Computed values

Formula, System, Method, Remark, Base-10 logarithm of the unimolecular rate constant from the adsorbed state in s⁻¹ at 250 °C
amorphous SiO2 with 4.1 OH per nm², "reaction O-[C3H9Si]* + HfCp2Me2 → O-Hf(C5H5)2Me* + [C3H9Si]Me (HfCp2Me2 = bis(cyclopentadienyl)dimethylhafnium) at a full inhibitor layer of (dimethylamino)trimethylsilane (bound by SiMe3(NMe2) + H* → SiC3H9* + C2H7N; 2.8 per nm²), less one molecule per cell,, 1.45 nm² cell, gas at 10 Pa", transition-state theory on rev-vdW-DF2//r²SCAN+rVV10, not checked against measurements; an unconfirmed saddle; one patch of a glass that a learned potential made; the slab has a lower form; with estimated vibrations, -7.5